Relaxed structures from a DFT study of these cases:
- a 2-atom Mn cluster on bare WC(0001), ending in W
- a single Mn adatom on bare WC(0001), ending in W
- a 3-atom Mn cluster on bare WC(0001), ending in W
- a 4-atom Mn cluster on bare WC(0001), ending in W
- a 5-atom Mn cluster on bare WC(0001), ending in W
- a 6-atom Mn cluster on bare WC(0001), ending in W

They can include metastable forms and reference structures, such as a clean host or a free molecule. Learned potentials proposed many of the starting structures, and made any amorphous part.

A slab (C36Mn5W48, net moment 19.5 μB), relaxed in r2SCAN+rVV10 with the first 36 atoms held:
89
Lattice="10.0706 0 0 -5.0353 8.7213 0 0 0 27" pbc="T T F"
W 0 0 2
W 5.035 0 2
W 2.518 1.454 2
W 7.553 1.454 2
W 0 2.907 2
W 5.035 2.907 2
W -2.518 4.361 2
W 2.518 4.361 2
W 0 5.814 2
W 5.035 5.814 2
W -2.518 7.268 2
W 2.518 7.268 2
C 1.678 0 3.416
C 6.714 0 3.416
C -0.839 1.454 3.416
C 4.196 1.454 3.416
C 1.678 2.907 3.416
C 6.714 2.907 3.416
C -0.839 4.361 3.416
C 4.196 4.361 3.416
C -3.357 5.814 3.416
C 1.678 5.814 3.416
C -0.839 7.268 3.416
C 4.196 7.268 3.416
W 0 0 4.833
W 5.035 0 4.833
W 2.518 1.454 4.833
W 7.553 1.454 4.833
W 0 2.907 4.833
W 5.035 2.907 4.833
W -2.518 4.361 4.833
W 2.518 4.361 4.833
W 0 5.814 4.833
W 5.035 5.814 4.833
W -2.518 7.268 4.833
W 2.518 7.268 4.833
C 1.679 0 6.255
C -0.839 1.452 6.251
C 4.195 1.455 6.252
C 1.679 2.908 6.253
C 6.713 2.908 6.252
C -0.839 4.362 6.251
C 4.196 4.362 6.254
C 1.679 5.814 6.255
C 6.712 5.815 6.254
C -0.839 7.268 6.253
C 4.196 7.268 6.254
C 1.68 8.72 6.251
W 5.038 0.002 7.667
W 2.515 1.45 7.671
W 7.552 1.456 7.665
W -0.002 2.906 7.667
W 5.034 2.91 7.668
W -2.518 4.364 7.668
W 2.517 4.359 7.671
W 0.005 5.815 7.671
W 5.035 5.815 7.674
W -2.516 7.269 7.67
W 2.52 7.268 7.67
W 5.035 8.719 7.67
C 1.681 0.001 9.116
C 6.709 0.007 9.094
C 4.203 1.447 9.095
C 9.225 1.46 9.093
C 1.668 2.903 9.088
C 6.717 2.898 9.09
C -0.84 4.349 9.095
C 4.195 4.357 9.11
C -3.355 5.812 9.108
C 1.674 5.811 9.116
C -0.834 7.273 9.088
C 4.194 7.271 9.108
W -0.015 0.032 10.49
W 5.036 0.002 10.458
W 2.536 1.472 10.464
W 7.55 1.456 10.454
W -0.002 2.906 10.457
W 5.056 2.888 10.46
W 2.497 4.33 10.497
W 7.559 4.332 10.459
W -0.024 5.806 10.463
W 5.042 5.807 10.501
W -2.481 7.272 10.496
W 2.498 7.295 10.49
Mn 1.793 5.841 12.595
Mn -3.43 8.635 12.598
Mn 4.118 4.493 12.66
Mn -3.426 5.947 12.659
Mn 4.192 7.278 12.69

A slab (C36Mn5W48, net moment 19.3 μB), relaxed in r2SCAN+rVV10 with the first 36 atoms held:
89
Lattice="10.0706 0 0 -5.0353 8.7213 0 0 0 27" pbc="T T F"
W 0 0 2
W 5.035 0 2
W 2.518 1.454 2
W 7.553 1.454 2
W 0 2.907 2
W 5.035 2.907 2
W -2.518 4.361 2
W 2.518 4.361 2
W 0 5.814 2
W 5.035 5.814 2
W -2.518 7.268 2
W 2.518 7.268 2
C 1.678 0 3.416
C 6.714 0 3.416
C -0.839 1.454 3.416
C 4.196 1.454 3.416
C 1.678 2.907 3.416
C 6.714 2.907 3.416
C -0.839 4.361 3.416
C 4.196 4.361 3.416
C -3.357 5.814 3.416
C 1.678 5.814 3.416
C -0.839 7.268 3.416
C 4.196 7.268 3.416
W 0 0 4.833
W 5.035 0 4.833
W 2.518 1.454 4.833
W 7.553 1.454 4.833
W 0 2.907 4.833
W 5.035 2.907 4.833
W -2.518 4.361 4.833
W 2.518 4.361 4.833
W 0 5.814 4.833
W 5.035 5.814 4.833
W -2.518 7.268 4.833
W 2.518 7.268 4.833
C 1.679 0.001 6.255
C 6.715 -0.001 6.251
C -0.839 1.452 6.251
C 4.196 1.454 6.251
C 1.679 2.908 6.253
C 6.713 2.908 6.251
C -0.84 4.361 6.251
C 4.196 4.361 6.255
C -3.358 5.815 6.254
C 1.677 5.814 6.255
C -0.84 7.268 6.252
C 4.196 7.269 6.255
W 5.037 0.001 7.665
W 2.517 1.451 7.669
W 7.552 1.455 7.663
W -0.002 2.906 7.665
W 5.035 2.908 7.667
W -2.518 4.362 7.667
W 2.517 4.359 7.67
W 0.002 5.813 7.669
W 5.035 5.815 7.671
W -2.516 7.268 7.669
W 2.519 7.268 7.668
W 5.034 8.72 7.668
C 1.683 0.004 9.113
C 6.706 0.008 9.092
C 4.206 1.448 9.094
C -0.844 1.464 9.092
C 1.667 2.903 9.087
C 6.718 2.899 9.089
C -0.84 4.349 9.094
C 4.198 4.357 9.108
C -3.356 5.811 9.108
C 1.671 5.812 9.114
C -0.831 7.275 9.087
C 4.194 7.27 9.105
W -0.014 0.032 10.486
W 5.036 0.001 10.46
W 2.537 1.473 10.462
W 7.551 1.456 10.451
W -0.002 2.907 10.46
W 5.057 2.889 10.458
W 2.496 4.33 10.493
W 7.558 4.332 10.459
W -0.025 5.806 10.462
W 5.04 5.807 10.501
W -2.481 7.272 10.493
W 2.498 7.296 10.487
Mn 1.791 5.839 12.596
Mn -3.431 8.635 12.596
Mn 4.116 4.493 12.659
Mn -3.428 5.949 12.659
Mn 4.193 7.276 12.688

A slab (C36Mn5W48, net moment 3.9 μB), relaxed in r2SCAN+rVV10 with the first 36 atoms held:
89
Lattice="10.0706 0 0 -5.0353 8.7213 0 0 0 27" pbc="T T F"
W 0 0 2
W 5.035 0 2
W 2.518 1.454 2
W 7.553 1.454 2
W 0 2.907 2
W 5.035 2.907 2
W -2.518 4.361 2
W 2.518 4.361 2
W 0 5.814 2
W 5.035 5.814 2
W -2.518 7.268 2
W 2.518 7.268 2
C 1.678 0 3.416
C 6.714 0 3.416
C -0.839 1.454 3.416
C 4.196 1.454 3.416
C 1.678 2.907 3.416
C 6.714 2.907 3.416
C -0.839 4.361 3.416
C 4.196 4.361 3.416
C -3.357 5.814 3.416
C 1.678 5.814 3.416
C -0.839 7.268 3.416
C 4.196 7.268 3.416
W 0 0 4.833
W 5.035 0 4.833
W 2.518 1.454 4.833
W 7.553 1.454 4.833
W 0 2.907 4.833
W 5.035 2.907 4.833
W -2.518 4.361 4.833
W 2.518 4.361 4.833
W 0 5.814 4.833
W 5.035 5.814 4.833
W -2.518 7.268 4.833
W 2.518 7.268 4.833
C 1.678 0.002 6.256
C -0.837 1.452 6.253
C 4.196 1.454 6.256
C 1.68 2.905 6.252
C 6.714 2.906 6.251
C -0.839 4.361 6.252
C 4.197 4.362 6.253
C -3.357 5.816 6.255
C 1.678 5.816 6.252
C -0.84 7.268 6.255
C 4.195 7.268 6.258
C 1.678 8.72 6.254
W 0.002 0 7.673
W 5.039 0 7.671
W 2.518 1.453 7.671
W 7.554 1.452 7.665
W -0.001 2.907 7.662
W 5.034 2.905 7.665
W -2.519 4.361 7.663
W 2.514 4.362 7.663
W 0.001 5.816 7.667
W 5.034 5.816 7.672
W -2.516 7.269 7.673
W 2.521 7.268 7.674
C 1.683 0.005 9.108
C 6.718 0.003 9.095
C 4.204 1.457 9.108
C 9.221 1.462 9.097
C 1.67 2.92 9.094
C 6.72 2.892 9.088
C -0.839 4.349 9.084
C 4.179 4.364 9.082
C -3.354 5.814 9.107
C 1.675 5.809 9.1
C -0.83 7.266 9.107
C 4.19 7.269 9.125
W 7.565 4.328 10.445
W -0.011 0.037 10.491
W 5.062 0.007 10.502
W 2.511 1.5 10.483
W 7.551 1.452 10.459
W -0.005 2.915 10.451
W 5.049 2.935 10.453
W 2.518 4.365 10.456
W -0.002 5.779 10.46
W 5.012 5.771 10.488
W -2.516 7.258 10.485
W 2.494 7.255 10.474
Mn 4.248 1.407 12.641
Mn 4.499 7.316 12.625
Mn 1.857 0.01 12.729
Mn -3.232 5.956 12.672
Mn -0.734 7.419 12.725

A slab (C36Mn5W48, net moment 12.6 μB), relaxed in r2SCAN+rVV10 with the first 36 atoms held:
89
Lattice="10.0706 0 0 -5.0353 8.7213 0 0 0 27" pbc="T T F"
W 0 0 2
W 5.035 0 2
W 2.518 1.454 2
W 7.553 1.454 2
W 0 2.907 2
W 5.035 2.907 2
W -2.518 4.361 2
W 2.518 4.361 2
W 0 5.814 2
W 5.035 5.814 2
W -2.518 7.268 2
W 2.518 7.268 2
C 1.678 0 3.416
C 6.714 0 3.416
C -0.839 1.454 3.416
C 4.196 1.454 3.416
C 1.678 2.907 3.416
C 6.714 2.907 3.416
C -0.839 4.361 3.416
C 4.196 4.361 3.416
C -3.357 5.814 3.416
C 1.678 5.814 3.416
C -0.839 7.268 3.416
C 4.196 7.268 3.416
W 0 0 4.833
W 5.035 0 4.833
W 2.518 1.454 4.833
W 7.553 1.454 4.833
W 0 2.907 4.833
W 5.035 2.907 4.833
W -2.518 4.361 4.833
W 2.518 4.361 4.833
W 0 5.814 4.833
W 5.035 5.814 4.833
W -2.518 7.268 4.833
W 2.518 7.268 4.833
C 1.679 0.001 6.255
C 6.713 0.001 6.251
C -0.838 1.452 6.251
C 4.196 1.454 6.257
C 1.679 2.907 6.257
C 6.712 2.908 6.252
C -0.839 4.361 6.251
C 4.197 4.363 6.26
C 1.68 5.814 6.252
C 6.711 5.815 6.256
C -0.841 7.268 6.251
C 4.197 7.266 6.256
W 5.033 0.001 7.666
W 2.516 1.451 7.671
W 7.555 1.454 7.661
W 0.002 2.906 7.666
W 5.035 2.909 7.67
W -2.517 4.361 7.664
W 2.52 4.361 7.67
W -0.001 5.816 7.661
W 5.034 5.813 7.678
W -2.521 7.266 7.669
W 2.518 7.268 7.664
W 5.035 8.718 7.669
C 6.718 0.011 9.082
C 4.194 1.447 9.11
C 9.226 1.442 9.097
C 1.674 2.902 9.11
C 6.718 2.904 9.093
C -0.831 4.37 9.082
C 4.198 4.363 9.13
C -3.35 5.815 9.11
C 1.674 5.816 9.093
C -0.847 7.258 9.097
C 4.193 7.274 9.11
C -3.362 8.712 9.099
W 7.552 1.447 10.45
W -2.491 4.364 10.446
W -0.005 5.811 10.45
W 2.507 7.293 10.446
W -0.004 0.009 10.465
W 2.504 1.43 10.499
W -0.035 2.91 10.455
W 5.07 2.889 10.489
W 2.485 4.382 10.489
W 5.055 5.848 10.516
W -2.508 7.269 10.465
W 0.02 8.692 10.455
Mn 4.182 1.566 12.627
Mn 1.781 2.951 12.627
Mn 5.744 4.243 12.67
Mn 3.321 5.643 12.67
Mn 3.748 3.586 14.356

A slab (C36Mn5W48, net moment 12.5 μB), relaxed in r2SCAN+rVV10 with the first 36 atoms held:
89
Lattice="10.0706 0 0 -5.0353 8.7213 0 0 0 27" pbc="T T F"
W 0 0 2
W 5.035 0 2
W 2.518 1.454 2
W 7.553 1.454 2
W 0 2.907 2
W 5.035 2.907 2
W -2.518 4.361 2
W 2.518 4.361 2
W 0 5.814 2
W 5.035 5.814 2
W -2.518 7.268 2
W 2.518 7.268 2
C 1.678 0 3.416
C 6.714 0 3.416
C -0.839 1.454 3.416
C 4.196 1.454 3.416
C 1.678 2.907 3.416
C 6.714 2.907 3.416
C -0.839 4.361 3.416
C 4.196 4.361 3.416
C -3.357 5.814 3.416
C 1.678 5.814 3.416
C -0.839 7.268 3.416
C 4.196 7.268 3.416
W 0 0 4.833
W 5.035 0 4.833
W 2.518 1.454 4.833
W 7.553 1.454 4.833
W 0 2.907 4.833
W 5.035 2.907 4.833
W -2.518 4.361 4.833
W 2.518 4.361 4.833
W 0 5.814 4.833
W 5.035 5.814 4.833
W -2.518 7.268 4.833
W 2.518 7.268 4.833
C 1.679 0 6.254
C 6.715 -0.001 6.253
C -0.838 1.452 6.252
C 4.197 1.455 6.252
C 1.68 2.908 6.253
C 6.714 2.907 6.254
C -0.84 4.36 6.254
C 4.195 4.36 6.256
C 1.676 5.814 6.257
C 6.712 5.814 6.256
C -0.839 7.268 6.254
C 4.195 7.268 6.256
W 5.035 0.003 7.665
W 2.519 1.454 7.665
W 7.554 1.454 7.665
W 0 2.904 7.665
W 5.035 2.909 7.67
W -2.517 4.361 7.669
W 2.516 4.359 7.671
W 0 5.814 7.67
W 5.032 5.814 7.672
W -2.517 7.268 7.669
W 2.516 7.27 7.671
W 5.035 8.72 7.67
C 1.693 0.011 9.092
C 6.713 0.01 9.091
C -0.836 1.457 9.101
C 4.199 1.452 9.101
C 1.677 2.898 9.091
C 6.728 2.898 9.093
C -0.838 4.351 9.097
C 4.192 4.354 9.113
C -3.355 5.815 9.113
C 1.668 5.815 9.112
C -0.838 7.279 9.097
C 4.192 7.275 9.112
W 0.033 0.02 10.466
W 5.036 0.001 10.454
W 2.532 1.453 10.458
W 7.568 1.454 10.458
W 0.001 2.906 10.454
W 5.068 2.888 10.466
W 2.474 4.34 10.499
W 7.564 4.334 10.463
W -0.041 5.814 10.467
W 5.036 5.814 10.484
W -2.506 7.295 10.463
W 2.474 7.288 10.498
Mn 4.063 4.321 12.618
Mn 4.065 7.308 12.619
Mn 1.794 5.814 12.705
Mn 6.502 5.812 12.721
Mn 4.249 5.813 14.632

A slab (C36Mn5W48, net moment 18.4 μB), relaxed in RPBE with the first 36 atoms held:
89
Lattice="10.0706 0 0 -5.0353 8.7213 0 0 0 27" pbc="T T F"
W 0 0 2
W 5.035 0 2
W 2.518 1.454 2
W 7.553 1.454 2
W 0 2.907 2
W 5.035 2.907 2
W -2.518 4.361 2
W 2.518 4.361 2
W 0 5.814 2
W 5.035 5.814 2
W -2.518 7.268 2
W 2.518 7.268 2
C 1.678 0 3.416
C 6.714 0 3.416
C -0.839 1.454 3.416
C 4.196 1.454 3.416
C 1.678 2.907 3.416
C 6.714 2.907 3.416
C -0.839 4.361 3.416
C 4.196 4.361 3.416
C -3.357 5.814 3.416
C 1.678 5.814 3.416
C -0.839 7.268 3.416
C 4.196 7.268 3.416
W 0 0 4.833
W 5.035 0 4.833
W 2.518 1.454 4.833
W 7.553 1.454 4.833
W 0 2.907 4.833
W 5.035 2.907 4.833
W -2.518 4.361 4.833
W 2.518 4.361 4.833
W 0 5.814 4.833
W 5.035 5.814 4.833
W -2.518 7.268 4.833
W 2.518 7.268 4.833
C 1.68 0.002 6.273
C -0.838 1.452 6.269
C 4.196 1.454 6.27
C 1.679 2.908 6.271
C 6.713 2.907 6.27
C -0.84 4.361 6.27
C 4.197 4.361 6.273
C -3.358 5.814 6.273
C 1.677 5.814 6.274
C -0.84 7.268 6.271
C 4.196 7.268 6.273
C 1.679 8.72 6.269
W 5.037 0.001 7.701
W 2.517 1.453 7.706
W 7.552 1.455 7.698
W -0.002 2.906 7.701
W 5.035 2.908 7.702
W -2.518 4.362 7.702
W 2.517 4.36 7.705
W 0.002 5.815 7.706
W 5.035 5.815 7.708
W -2.517 7.268 7.705
W 2.519 7.267 7.704
W -5.035 8.72 7.704
C 6.71 0.004 9.145
C 4.206 1.449 9.146
C -0.84 1.459 9.145
C 1.671 2.908 9.141
C 6.718 2.899 9.14
C -0.84 4.35 9.146
C -0.836 7.275 9.141
C 1.683 0.006 9.166
C 4.2 4.359 9.16
C 1.671 5.813 9.166
C 6.713 5.81 9.16
C 4.194 7.271 9.157
W 5.033 0.002 10.524
W 2.538 1.473 10.536
W 7.553 1.454 10.515
W 0 2.91 10.524
W 5.058 2.889 10.533
W 7.557 4.332 10.533
W -0.027 5.806 10.536
W -0.012 0.027 10.56
W 2.503 4.336 10.565
W 5.038 5.81 10.581
W -2.489 7.268 10.565
W 2.501 7.292 10.56
Mn 1.784 5.835 12.643
Mn -3.427 8.639 12.643
Mn 4.131 4.481 12.715
Mn 6.643 5.93 12.715
Mn 4.196 7.269 12.764

A slab (C36Mn5W48, net moment 17.3 μB), relaxed in PBEsol with the first 36 atoms held:
89
Lattice="10.0706 0 0 -5.0353 8.7213 0 0 0 27" pbc="T T F"
W 0 0 2
W 5.035 0 2
W 2.518 1.454 2
W 7.553 1.454 2
W 0 2.907 2
W 5.035 2.907 2
W -2.518 4.361 2
W 2.518 4.361 2
W 0 5.814 2
W 5.035 5.814 2
W -2.518 7.268 2
W 2.518 7.268 2
C 1.678 0 3.416
C 6.714 0 3.416
C -0.839 1.454 3.416
C 4.196 1.454 3.416
C 1.678 2.907 3.416
C 6.714 2.907 3.416
C -0.839 4.361 3.416
C 4.196 4.361 3.416
C -3.357 5.814 3.416
C 1.678 5.814 3.416
C -0.839 7.268 3.416
C 4.196 7.268 3.416
W 0 0 4.833
W 5.035 0 4.833
W 2.518 1.454 4.833
W 7.553 1.454 4.833
W 0 2.907 4.833
W 5.035 2.907 4.833
W -2.518 4.361 4.833
W 2.518 4.361 4.833
W 0 5.814 4.833
W 5.035 5.814 4.833
W -2.518 7.268 4.833
W 2.518 7.268 4.833
C 1.681 0.002 6.248
C 6.713 0 6.245
C -0.839 1.454 6.245
C 4.196 1.454 6.246
C 1.679 2.907 6.246
C 6.713 2.908 6.245
C -0.839 4.361 6.245
C 4.197 4.359 6.247
C -3.356 5.813 6.247
C 1.676 5.813 6.248
C -0.84 7.268 6.246
C 4.196 7.269 6.247
W 0.001 0 7.658
W 5.036 0.002 7.66
W 2.516 1.451 7.664
W 7.551 1.457 7.656
W -0.002 2.908 7.66
W 5.034 2.906 7.66
W -2.516 4.361 7.66
W 2.517 4.359 7.66
W 0.003 5.814 7.664
W 5.036 5.813 7.66
W -2.516 7.268 7.66
W 2.517 7.268 7.658
C 1.683 0.006 9.098
C 6.707 0.009 9.078
C 4.203 1.448 9.085
C -0.843 1.463 9.078
C 1.669 2.902 9.075
C 6.716 2.903 9.077
C -0.838 4.352 9.085
C 4.202 4.352 9.088
C -3.352 5.805 9.087
C 1.671 5.813 9.098
C -0.83 7.273 9.075
C 4.193 7.274 9.078
W 5.034 0.002 10.439
W 7.551 1.457 10.431
W -0.001 2.91 10.439
W 10.051 0.024 10.468
W 2.536 1.468 10.46
W 5.056 2.889 10.454
W 2.507 4.334 10.471
W 7.558 4.334 10.454
W -0.021 5.805 10.46
W 5.035 5.814 10.479
W -2.489 7.264 10.471
W 2.506 7.297 10.468
Mn 1.845 5.838 12.432
Mn -3.461 8.589 12.432
Mn 4.154 4.519 12.502
Mn 6.598 5.929 12.502
Mn 4.216 7.233 12.571

A slab (C36Mn5W48, net moment 11.9 μB), relaxed in RPBE with the first 36 atoms held:
89
Lattice="10.0706 0 0 -5.0353 8.7213 0 0 0 27" pbc="T T F"
W 0 0 2
W 5.035 0 2
W 2.518 1.454 2
W 7.553 1.454 2
W 0 2.907 2
W 5.035 2.907 2
W -2.518 4.361 2
W 2.518 4.361 2
W 0 5.814 2
W 5.035 5.814 2
W -2.518 7.268 2
W 2.518 7.268 2
C 1.678 0 3.416
C 6.714 0 3.416
C -0.839 1.454 3.416
C 4.196 1.454 3.416
C 1.678 2.907 3.416
C 6.714 2.907 3.416
C -0.839 4.361 3.416
C 4.196 4.361 3.416
C -3.357 5.814 3.416
C 1.678 5.814 3.416
C -0.839 7.268 3.416
C 4.196 7.268 3.416
W 0 0 4.833
W 5.035 0 4.833
W 2.518 1.454 4.833
W 7.553 1.454 4.833
W 0 2.907 4.833
W 5.035 2.907 4.833
W -2.518 4.361 4.833
W 2.518 4.361 4.833
W 0 5.814 4.833
W 5.035 5.814 4.833
W -2.518 7.268 4.833
W 2.518 7.268 4.833
C 1.679 0.001 6.272
C 6.713 0 6.27
C -0.838 1.453 6.27
C 4.196 1.453 6.273
C 1.678 2.907 6.273
C 6.713 2.908 6.27
C -0.839 4.361 6.27
C 4.197 4.363 6.275
C 1.68 5.814 6.27
C 6.712 5.815 6.274
C -0.841 7.268 6.27
C 4.197 7.267 6.274
W 5.033 0.002 7.702
W 2.516 1.451 7.707
W 7.555 1.454 7.697
W 0.002 2.906 7.702
W 5.035 2.909 7.704
W -2.516 4.361 7.701
W 2.519 4.361 7.704
W -0.001 5.816 7.697
W 5.035 5.814 7.711
W -2.521 7.266 7.705
W 2.517 7.269 7.701
W 5.035 8.718 7.705
C 6.716 0.011 9.138
C 9.228 1.444 9.148
C 6.717 2.905 9.144
C -0.831 4.368 9.138
C 1.675 5.816 9.144
C -0.846 7.26 9.148
C 4.192 1.448 9.159
C 1.675 2.901 9.159
C 4.198 4.365 9.174
C -3.354 5.815 9.161
C 4.195 7.271 9.161
C -3.36 8.716 9.151
W -0.003 0.009 10.529
W 7.554 1.446 10.518
W -0.028 2.909 10.531
W -2.498 4.364 10.52
W -0.008 5.811 10.518
W -2.508 7.269 10.529
W 2.51 7.286 10.52
W 0.015 8.698 10.531
W 2.508 1.436 10.572
W 5.066 2.893 10.552
W 2.49 4.38 10.552
W 5.05 5.839 10.587
Mn 4.203 1.618 12.692
Mn 1.817 2.996 12.692
Mn 5.703 4.216 12.756
Mn 3.316 5.594 12.755
Mn 3.746 3.582 14.406

A slab (C36Mn5W48, net moment 13.4 μB), relaxed in PBEsol with the first 36 atoms held:
89
Lattice="10.0706 0 0 -5.0353 8.7213 0 0 0 27" pbc="T T F"
W 0 0 2
W 5.035 0 2
W 2.518 1.454 2
W 7.553 1.454 2
W 0 2.907 2
W 5.035 2.907 2
W -2.518 4.361 2
W 2.518 4.361 2
W 0 5.814 2
W 5.035 5.814 2
W -2.518 7.268 2
W 2.518 7.268 2
C 1.678 0 3.416
C 6.714 0 3.416
C -0.839 1.454 3.416
C 4.196 1.454 3.416
C 1.678 2.907 3.416
C 6.714 2.907 3.416
C -0.839 4.361 3.416
C 4.196 4.361 3.416
C -3.357 5.814 3.416
C 1.678 5.814 3.416
C -0.839 7.268 3.416
C 4.196 7.268 3.416
W 0 0 4.833
W 5.035 0 4.833
W 2.518 1.454 4.833
W 7.553 1.454 4.833
W 0 2.907 4.833
W 5.035 2.907 4.833
W -2.518 4.361 4.833
W 2.518 4.361 4.833
W 0 5.814 4.833
W 5.035 5.814 4.833
W -2.518 7.268 4.833
W 2.518 7.268 4.833
C 1.678 0 6.248
C 6.714 0 6.245
C -0.837 1.452 6.246
C 4.196 1.453 6.25
C 1.679 2.907 6.25
C 6.714 2.907 6.245
C -0.84 4.361 6.245
C 1.679 5.814 6.245
C 6.712 5.815 6.249
C -0.842 7.269 6.246
C 4.198 7.267 6.249
C 4.196 4.361 6.251
W 5.034 0.001 7.655
W 2.516 1.45 7.663
W 7.559 1.455 7.653
W 0.002 2.906 7.655
W 5.037 2.906 7.663
W -2.515 4.362 7.657
W 2.516 4.362 7.663
W -0.001 5.82 7.653
W 5.033 5.811 7.664
W -2.524 7.266 7.664
W 2.518 7.271 7.657
W 5.037 8.716 7.664
C 6.725 0.011 9.067
C 4.197 1.441 9.089
C 9.236 1.437 9.083
C 1.667 2.901 9.089
C 6.734 2.907 9.072
C 4.19 4.35 9.106
C -0.836 4.376 9.067
C 1.668 5.832 9.072
C 6.71 5.814 9.097
C -0.856 7.264 9.083
C 4.198 7.265 9.097
C -3.362 8.712 9.093
W 10.062 0.007 10.448
W 7.569 1.435 10.432
W -0.041 2.924 10.444
W -2.497 4.358 10.437
W -0.025 5.819 10.432
W -2.508 7.264 10.448
W 2.505 7.285 10.437
W 0.035 8.695 10.444
W 2.504 1.431 10.492
W 5.083 2.855 10.475
W 2.448 4.376 10.475
W 5.03 5.805 10.494
Mn 3.725 3.545 12.332
Mn 4.028 1.232 12.516
Mn 1.571 2.651 12.516
Mn 5.853 4.5 12.596
Mn 3.489 5.866 12.596

A slab (C36Mn6W48, net moment 8 μB), relaxed in r2SCAN+rVV10 with the first 36 atoms held:
90
Lattice="10.0706 0 0 -5.0353 8.7213 0 0 0 27" pbc="T T F"
W 0 0 2
W 5.035 0 2
W 2.518 1.454 2
W 7.553 1.454 2
W 0 2.907 2
W 5.035 2.907 2
W -2.518 4.361 2
W 2.518 4.361 2
W 0 5.814 2
W 5.035 5.814 2
W -2.518 7.268 2
W 2.518 7.268 2
C 1.678 0 3.416
C 6.714 0 3.416
C -0.839 1.454 3.416
C 4.196 1.454 3.416
C 1.678 2.907 3.416
C 6.714 2.907 3.416
C -0.839 4.361 3.416
C 4.196 4.361 3.416
C -3.357 5.814 3.416
C 1.678 5.814 3.416
C -0.839 7.268 3.416
C 4.196 7.268 3.416
W 0 0 4.833
W 5.035 0 4.833
W 2.518 1.454 4.833
W 7.553 1.454 4.833
W 0 2.907 4.833
W 5.035 2.907 4.833
W -2.518 4.361 4.833
W 2.518 4.361 4.833
W 0 5.814 4.833
W 5.035 5.814 4.833
W -2.518 7.268 4.833
W 2.518 7.268 4.833
C 1.679 -0.001 6.253
C 6.713 0.002 6.252
C -0.84 1.454 6.256
C 4.197 1.454 6.254
C 1.679 2.908 6.253
C 6.713 2.906 6.252
C -0.838 4.36 6.252
C 4.195 4.361 6.255
C -3.357 5.815 6.252
C 1.678 5.814 6.252
C -0.84 7.268 6.255
C 4.197 7.269 6.252
W 0.001 0 7.669
W 5.037 0.001 7.669
W 2.52 1.454 7.668
W 7.556 1.454 7.673
W 0.001 2.907 7.669
W 5.037 2.906 7.669
W 2.518 4.361 7.668
W 7.551 4.359 7.665
W -0.002 5.816 7.666
W 5.033 5.812 7.666
W -2.518 7.267 7.668
W 2.516 7.27 7.665
C 4.201 1.454 9.101
C 9.228 1.454 9.117
C 1.683 2.91 9.103
C 6.718 2.911 9.096
C -0.855 4.361 9.086
C 4.199 4.363 9.105
C 1.679 5.83 9.09
C 6.715 5.798 9.09
C -0.836 7.265 9.105
C 4.18 7.268 9.087
C -3.352 8.719 9.103
C 1.682 8.718 9.096
W 2.508 1.454 10.467
W 7.545 1.453 10.47
W -0.013 2.945 10.481
W 5.054 2.913 10.496
W 2.51 4.408 10.477
W 7.554 4.356 10.464
W 0 5.795 10.454
W 5.035 5.833 10.454
W -2.526 7.221 10.477
W 2.519 7.273 10.464
W 0.019 8.717 10.497
W 5.021 8.684 10.481
Mn -0.49 1.456 12.62
Mn 1.879 0.061 12.711
Mn 4.342 1.454 12.746
Mn 1.88 2.847 12.712
Mn 4.244 4.235 12.651
Mn -0.793 7.394 12.65

A slab (C36Mn6W48, net moment 16 μB), relaxed in r2SCAN+rVV10 with the first 36 atoms held:
90
Lattice="10.0706 0 0 -5.0353 8.7213 0 0 0 27" pbc="T T F"
W 0 0 2
W 5.035 0 2
W 2.518 1.454 2
W 7.553 1.454 2
W 0 2.907 2
W 5.035 2.907 2
W -2.518 4.361 2
W 2.518 4.361 2
W 0 5.814 2
W 5.035 5.814 2
W -2.518 7.268 2
W 2.518 7.268 2
C 1.678 0 3.416
C 6.714 0 3.416
C -0.839 1.454 3.416
C 4.196 1.454 3.416
C 1.678 2.907 3.416
C 6.714 2.907 3.416
C -0.839 4.361 3.416
C 4.196 4.361 3.416
C -3.357 5.814 3.416
C 1.678 5.814 3.416
C -0.839 7.268 3.416
C 4.196 7.268 3.416
W 0 0 4.833
W 5.035 0 4.833
W 2.518 1.454 4.833
W 7.553 1.454 4.833
W 0 2.907 4.833
W 5.035 2.907 4.833
W -2.518 4.361 4.833
W 2.518 4.361 4.833
W 0 5.814 4.833
W 5.035 5.814 4.833
W -2.518 7.268 4.833
W 2.518 7.268 4.833
C 1.678 0.002 6.256
C 6.714 0.001 6.252
C -0.84 1.453 6.254
C 4.196 1.454 6.255
C 1.679 2.907 6.252
C 6.714 2.906 6.256
C -0.84 4.361 6.251
C 4.197 4.36 6.254
C -3.354 5.814 6.253
C 1.679 5.814 6.252
C -0.84 7.268 6.251
C 4.197 7.268 6.254
W -0.001 0.003 7.671
W 2.515 1.453 7.672
W 7.551 1.455 7.672
W 0 2.908 7.666
W 5.034 2.905 7.671
W -2.517 4.361 7.667
W 2.519 4.36 7.666
W 0 5.814 7.664
W 5.038 5.814 7.665
W -2.517 7.268 7.667
W 2.519 7.269 7.666
W 0 8.72 7.666
C 1.677 0.011 9.113
C 4.198 1.447 9.093
C -0.838 1.46 9.093
C 1.667 2.912 9.097
C 6.712 2.897 9.113
C -0.831 4.359 9.092
C 4.193 4.358 9.107
C -3.348 5.814 9.101
C 1.665 5.814 9.085
C -0.831 7.269 9.092
C 4.193 7.27 9.107
C 1.667 8.717 9.097
W -0.009 0.033 10.502
W 5.034 0 10.461
W 7.556 1.423 10.469
W 2.521 1.484 10.47
W -0.001 2.908 10.461
W 5.026 2.874 10.502
W -2.486 4.342 10.488
W 2.489 4.376 10.456
W 0.003 5.814 10.456
W 5.038 5.814 10.46
W -2.485 7.287 10.488
W 2.489 7.252 10.456
Mn -3.169 5.814 12.578
Mn 6.656 3.049 12.674
Mn 4.269 4.37 12.654
Mn 4.264 7.263 12.652
Mn -3.416 8.578 12.675
Mn 5.509 5.824 14.559
